wurtzite GaN co-doped with Sr (25% of cation sites) and Hf (25% of cation sites), zero external stress, random alloy modelled by one Ga₂₄Sr₁₂Hf₁₂N₄₈ SQS by HSE06 on r²SCAN+rVV10 geometries (remark: this method missed its lab check) => calculated band gap (counting any defect levels) 2.0 eV
Y/Ta co-substituted Pca2₁ HfO₂ (Y on 6.25% of cation sites, Ta on 6.25% of cation sites), (001)-oriented film at 0% biaxial strain, single Hf₂₈Y₂Ta₂O₆₄ special quasirandom structure by r²SCAN+rVV10 (remark: not checked against measurements) => calculated band gap (counting any defect levels) 4.2 eV
polar orthorhombic (Pca21) Hf₀.₂₅Zr₀.₇₅O₂ with Y on 12.5% of the cation sites and compensating vacancies on 3.12% of the O sites, zero pressure, single Zr₂₁Hf₇Y₄O₆₂ SQS realization, uniform (no nucleation or domain walls) switching through the tetragonal phase by HSE06 on r²SCAN+rVV10 geometries (remark: a more distorted form of the stress-free polar phase is lower) => calculated band gap (at the transition state) 5.4 eV
polar orthorhombic (Pca21) Hf₀.₂₅Zr₀.₇₅O₂ with Ba on 3.12% of the cation sites and compensating vacancies on 1.56% of the O sites, zero external stress, random alloy modelled by one Zr₂₄Hf₇BaO₆₃ SQS by HSE06 on r²SCAN+rVV10 geometries (remark: not checked against measurements) => calculated band gap (counting any defect levels) 5.3 eV
polar orthorhombic (Pca21) HfO2 with Sn on 6.25% of the cation sites, clamped to the polar phase's (111) plane at -2% biaxial strain, in its own lowest orientation, one quasi-random Hf30Sn2O64 cell by HSE06 on r²SCAN+rVV10 geometries (remark: not checked against measurements) => calculated band gap (counting any defect levels) 5.7 eV
polar orthorhombic (Pca21) HfO2 with Ca on 6.25% of the cation sites and W on 6.25% of the cation sites, stress-free, one quasi-random Hf28Ca2W2O64 cell, uniform polarization reversal through the tetragonal structure by HSE06 on r²SCAN+rVV10 geometries => calculated band gap (at the transition state) 4.2 eV
rock salt Zn0.67Mg0.33O with S on 2.08% of the anion sites, zero external stress, random alloy modelled by one Zn₃₂Mg₁₆O₄₇S SQS by PBEsol (remark: the same calculation in HSE06 missed its lab check) => calculated band gap (counting any defect levels) 1.4 eV
Y,Cl-codoped t-ZrO₂ (P42/nmc) with 6.25% Y on the cation sublattice and 3.12% Cl on the anion sublattice, zero external stress, random alloy modelled by one Zr₃₀Y₂O₆₂Cl₂ SQS by PBEsol (remark: not checked against measurements) => calculated band gap (counting any defect levels) 3.5 eV